With HSE06 hybrid DFT, we obtain for SrZrO$_3$ (strontium zirconium trioxide) (R3c, No. 161) a theoretical band gap of 5.31 eV.
Calculations on SnSi$_3$ (C2/m, No. 12) with HSE06 hybrid DFT yield a theoretical band gap of 0.58 eV.
With sX-LDA, we obtain for YSi2NbO8 (I-4m2) (on the lattice of LaSi2NbO8) a theoretical band gap of 3.69 eV.
Calculations on Cd$_5$ZnSeS$_3$Te$_2$ (Cm, No. 8) with HSE06 hybrid DFT yield a theoretical band gap of 1.35 eV.
With M06-SX, we obtain for Ge$_3$Si (P$\bar{4}$m2, No. 115) (P = 8 GPa) a theoretical band gap of 0.89 eV.
With HSE06 hybrid DFT, we obtain for Cu$_3$Ni$_3$Sn$_2$ (Fmmm, No. 69) ((100) in-plane biaxial strain of +3%) a theoretical band gap of 0.00 eV.
With HSE06+D3(BJ), we obtain for Sb$_2$Se$_2$Te (R$\bar{3}$m, No. 166) (uniaxial [0001] strain of -3%) a theoretical band gap of 0.42 eV.
Calculations on NbNi$_2$ (Cmcm, No. 63) ((001) in-plane biaxial strain of +1.6%) with MN12-SX yield a theoretical band gap of 0.00 eV.